Simulation summary

CNbSe<sub>2</sub>Ta, sheet; HSE06+D3(BJ) (remark: doubtful); vacuum work function 5.1 eV
TaSe<sub>2</sub> (tantalum diselenide), sheet, two stacked monolayers, same orientation, selenium above deeper-lying selenium; vdW-DF3-opt2; vacuum work function 5.0 eV